Calculated properties

With r2SCAN with semicore states, we obtain for a Ga atom (bonded to 4 O at 1.82 to 1.89 Å) (the higher in coupling of 2 such) in amorphous indium-gallium oxide (3:1 In:Ga) (pristine structure from quench run 6) (remark: such values missed their lab check; a learned potential made the glass; the sign means little, as η is near 1) a quadrupole coupling C_Q of ⁷¹Ga of 27.5 MHz.

With PBEsol on HSE06 geometries, we obtain for a nearest-neighbor N(O)–v(O) pair in zircon-type ZrSiO4 (charge 0, spin 1/2, about Cs symmetry, nucleus: N with 1 Si at 1.64 Å and 2 Zr at 2.11 to 2.12 Å, part of the defect, 1.64 Å from the atom with the most spin) (remark: this charge is never the stable one) an isotropic ¹⁴N hyperfine coupling a of 12.2 MHz, an axial ¹⁴N hyperfine coupling b (A∥ = a + 2b) of 6.11 MHz, a quadrupole coupling eQVzz/h of ¹⁴N of 1.02 MHz and a net spin on the atom (in its Voronoi cell) of 0.110 electrons.

With DD-PBE0 on HSE06 geometries, we obtain for a nearest-neighbor Ga(Zr)–Ta(Zr) pair in monoclinic ZrO2 (space group P2_1/c, #14) (charge -1, spin 1/2, about C1 symmetry, nucleus: Ta with 7 O at 2.02 to 2.22 Å, part of the defect and with the most spin) (remark: transition-metal guests' couplings missed their lab check; much of the isotropic part may be the PAW potential's error; the PAW potential made test molecules' isotropic parts too large; the orbital term is left out, and may be large; the isotropic part lacks core polarization) an isotropic ¹⁸¹Ta hyperfine coupling a of -466 MHz.

Calculations on the Pd(V) defect in V2AlC (space group P6_3/mmc, #194) with optB86b-vdW on r2SCAN geometries (remark: not checked against measurements) yield a solution energy (against bulk Pd and bulk V) of 1.93 eV.

Calculations on detachment of the acac ligand from Al(C2H5)(acac)* on Ni2Al3(10-11) (Al-terminated) (acac: acetylacetonate) with rev-vdW-DF2 (remark: this method puts whole depositions too far uphill) yield a reaction energy (each species adsorbed separately) of 0.24 eV.

With DFT-r2SCAN, we obtain for an O atom (bonded to 1 In and 2 Zn; 3.79 Å from the defect) at interstitial H (charge -1; as a hydroxyl; nearest metals Ga at 2.4 Å, Ga at 2.7 Å, Ga at 2.7 Å, Zn at 2.7 Å and Zn at 2.7 Å) in a-InGaZnO (In:Ga:Zn = 1:3:2) (remark: not checked against measurements; a learned potential made the glass; metals trap two of the electrons, and in HSE06 such forms are almost never as stable as charge +1; includes a lasting rearrangement of the glass; without the cell's charged background, about 0.2 eV higher per unit of positive charge; with the core hole its sign may differ) an initial-state O 1s binding-energy shift (relative to its element's mean in the defect-free film) of -0.84 eV and an initial-state O 1s binding-energy shift (relative to the same atom without the defect) of 0.14 eV.

With rev-vdW-DF2, we obtain for an ordered monolayer of the thiol C12H10S (R-SH → RS* + ½ H2, R = biphenyl-4-yl) on clean iridium (111) surface (coverage 4.49 molecules nm⁻², 2 per surface cell) (remark: not checked against measurements; a thicker slab probably binds a little more strongly) a reaction energy per molecule (from the uncoated surface and the gas, negative if favourable) of -2.07 eV and a reaction energy per area (from the uncoated surface and the gas, negative if favourable) of -9.3 eV/nm².

Calculations on the reaction MoH2Cp2* → MoHCp2* + H* on Si-terminated tetragonal MoSi2(112) precovered with 6.1 Cl per nm² (1.65 nm² cell) with rev-vdW-DF2 (remark: this method missed its lab check on clean surfaces' barriers; the surface itself rearranges; the layer rearranges into a higher form than its reference, and a lower one may exist; the search may have missed a lower arrangement of the layer; may include a further rebuilding of the surface; getting through the layer probably has a higher barrier; it binds differently on the clean surface) yield an energy of the transition state less that on the clean surface, both relative to the gas of 0.51 eV.

With DFT-r2SCAN, we obtain for S at the coincidence interface of Ir(111) with Ta-terminated WC-type TaN(0001) (substituting for Ir 0.4 Å from the interface plane, one solute atom per 1.02 nm², matched at 16:13 surface cells, rotated by 13.9°, TaN strained by 2.7% and 2.7%) (remark: not checked against measurements; an idealized interface, with no sites tried inside the TaN; the solute relaxes over 1 Å off that site) a segregation energy from a substitutional site in bulk Ir (negative if bound) of -1.31 eV.

Calculations on interstitial O near the SiO2/Si(111) interface (0.5 Å into the Si from interface 2, bonded to 2 Si at charge 0) with DFT-HSE06 (remark: one site in one model) yield a net spin moment (charge state 0) of 0.00 μB, a length of the O atom's shortest bond, to Si (charge state 0) of 1.608 Å and an intrinsic atomic orbital (IAO) charge of the O atom (charge state 0) of -0.90 e.

Calculations on a free-standing (111) slab, 1.19 nm thick, of Au (space group Fm-3m, #225) (5 atomic layers thick, top surface covered by an ordered oxygen overlayer at 6.8 atoms nm⁻², T = 300 K, current ∥ [10-1], from atomic-sphere projections) with DFT-r2SCAN (remark: partly reconstructed from the ideal cut; the adsorbed layer is unstable against desorbing as molecules) yield a share of the ballistic conductance (on the adsorbed O) of 6.1 %, a share of the ballistic conductance (layer 1 from the top) of 13.7 %, a share of the ballistic conductance (layer 2 from the top) of 19.0 %, a share of the ballistic conductance (layer 3 from the top) of 20.7 %, a share of the ballistic conductance (layer 4 from the top) of 20.4 % and a share of the ballistic conductance (layer 5 from the top) of 20.2 %.

With TASK on r2SCAN geometries, we obtain for BN in the cubic F-43m structure with 1.56% of the N atoms replaced by C (1.3×10²¹ cm⁻³) (periodic impurity array (q = 0), undoped r2SCAN latt. params., site sym. 3m, w/o SOC) (remark: not checked against measurements) a theoretical band gap of the undoped host of 5.445 eV.

With TASK on r2SCAN geometries, we obtain for wurtzite CdS (P63mc) with Al on 1.39% of the Cd sites (2.8×10²⁰ cm⁻³) (periodic array of neutral dopants, at the undoped r2SCAN+rVV10 lattice, no spin-orbit coupling) (remark: the same calculation in HSE06 missed its lab check) a rise of the absorption edge (undoped host with as many electrons in rigid bands) of 0.664 eV, an optical effective mass (undoped host with as many electrons in rigid bands) of 0.332 m_e and a unscreened plasma energy (undoped host with as many electrons in rigid bands) of 1.07 eV.

With RPBE on r2SCAN geometries, we obtain for amorphous NbN with one Nb atom replaced by Ta (sample mean, one value per site) (remark: not checked against measurements; a learned potential made the glass; sites were chosen for an easy hop of the host's atom) a binding energy to a neighbouring Nb vacancy (positive if they attract) of 0.06 eV, a barrier to hop into a neighbouring Nb vacancy of 1.49 eV and an activation energy of the vacancy hop relative to Nb's own (barrier difference less binding) of -0.01 eV.

With HSE06 on r2SCAN geometries, we obtain for an extra Ta atom in amorphous Al2O3 (charge +2, Fermi level at mid-gap, mean over cells' lowest sites) (remark: not checked against measurements; a learned potential made the glass) a solution energy (against a free Ta atom) of -6.31 eV.

With DFT-HSE06, we obtain for Be on Ga's site next to interstitial H in beta-Ga2O3 (space group C2/m) (charge +1, spin 1/2, on the Ga site with 4 O at a mean 1.84 Å, about C1 symmetry, nucleus: Ga with 4 O at 1.83 to 1.87 Å, 3.23 Å from the atom with the most spin) a quadrupole coupling eQVzz/h of ⁶⁹Ga of 21.1 MHz, a field-gradient asymmetry η of 0.70, a net spin on the atom (in its Voronoi cell) of -0.003 electrons, a net s spin on the atom (in its PAW sphere) of -0.002 electrons, a net p spin on the atom (in its PAW sphere) of -0.003 electrons and a net d spin on the atom (in its PAW sphere) of 0.001 electrons.

With r2SCAN+rVV10, we obtain for the band of the scissor of NH2 bonded to two Ru (2 modes per cell) at the reacting site after the step N2H4 → NH2* + NH2* (N2H4 dissociates at its N-N bond) on pristine Ru(0001) (1.0 nm² surface cell) (remark: not checked against measurements; the product may have lower forms) an infrared intensity (per cell, field normal to the surface) of 55 km/mol.

With HISS, we obtain for N on O's site next to interstitial H in bixbyite In2O3 (space group Ia-3) (net spin 1 μB at charge +1 and 0 μB at charge 0, in a metastable form at charge 0) (remark: one charge is never the lowest (negative U); the host also self-traps holes; such barriers missed their lab check, and real ones can be far lower) a classical capture barrier from the configuration-coordinate curves (hole capture at charge 0) of 0.35 eV and a Marcus capture barrier (hole capture at charge 0) of 0.16 eV.

With DD-PBE0 on HSE06 geometries, we obtain for a nearest-neighbor In(Si)–Cr(i) pair in diamond cubic Si (space group Fd-3m, #227) (charge +1, spin 2, about Cs symmetry, nucleus: Si with 3 Si at 2.34 to 2.36 Å, 1 In at 2.67 Å and 1 Cr at 2.71 Å, 2.71 Å from the atom with the most spin, mean of 2 alike) (remark: the isotropic part lacks core polarization) an isotropic ²⁹Si hyperfine coupling a of 7.04 MHz and an axial ²⁹Si hyperfine coupling b (A∥ = a + 2b) of 2.57 MHz.

Calculations on a surface O atom (bonded to 2 H and Hf; 0.2 Å above the adsorbate-free surface's top heavy atom) beside intact adsorbed TiI4 on hydroxylated monoclinic HfO2(-111), with 2.3 terminal OH and 2.3 bridging OH per nm² (coverage 0.76 per nm²) with HSE06 ΔSCF on r2SCAN+rVV10 geometries (remark: its lab check passed, but had no case like this; a bond of the surface opens) yield a core-level O 1s binding energy (from the vacuum level of the adsorbate-free surface, calibrated to one measured line) of 539.26 eV and a core-level O 1s binding-energy shift (relative to the substrate's own line) of 4.06 eV.

Calculations on AlH(CH3) adsorbed on Al/Rh-terminated RhAl(110) precovered with 3.0 CH2CHCH2 per nm² (1.01 nm² cell) with r2SCAN+rVV10//rev-vdW-DF2 (remark: the same calculation in rev-vdW-DF2 missed its lab check on clean surfaces) yield a formation energy (against Al(s) and CH4(g)) of -1.31 eV.

Calculations on Au on Al's site in α-Al2O3 (space group R-3c) (charge 0, spin 1, about C3 symmetry, nucleus: O with 4 Al at 1.85 to 1.97 Å, 4.75 Å from the atom with the most spin, mean of 3 alike) with DD-PBE0 on HSE06 geometries yield an isotropic ¹⁷O hyperfine coupling a of -1.68 MHz, an axial ¹⁷O hyperfine coupling b (A∥ = a + 2b) of -0.79 MHz, a quadrupole coupling eQVzz/h of ¹⁷O of 2.62 MHz and a net spin on the atom (in its Voronoi cell) of 0.008 electrons.

With DFT-r2SCAN, we obtain for an O atom (bonded to 3 Ga; 3.21 Å from the defect) at interstitial H (charge +1; as a hydroxyl; nearest metals Zn at 2.4 Å, Ga at 2.6 Å, In at 2.7 Å, Ga at 2.9 Å and Ga at 3.3 Å) in a-InGaZnO (In:Ga:Zn = 1:4:1) (remark: not checked against measurements; a learned potential made the glass; without the cell's charged background, about 0.2 eV higher per unit of positive charge; with the core hole its sign may differ) an initial-state O 1s binding-energy shift (relative to its element's mean in the defect-free film) of -0.08 eV and an initial-state O 1s binding-energy shift (relative to the same atom without the defect) of -0.06 eV.

With transition-state theory on rev-vdW-DF2//r2SCAN+rVV10, we obtain for the ligand transfer F* + BF2Cl → Cl* + BF3, which hands Cl to a top La atom (originally bonded to 9 F) on LaF3(0001) facet (1.33 nm² supercell) (remark: r2SCAN+rVV10 missed its lab check on barriers; a higher saddle may lie on the way; a lower path may exist; the products lie above the transition state) a log10 of the rate constant of crossing the barrier in s⁻¹ (from the adsorbed state, 150 °C) of 9.8, a log10 of the rate constant of crossing the barrier in s⁻¹ (from the adsorbed state, 250 °C) of 10.5 and a log10 of the rate constant of crossing the barrier in s⁻¹ (from the adsorbed state, 350 °C) of 11.0.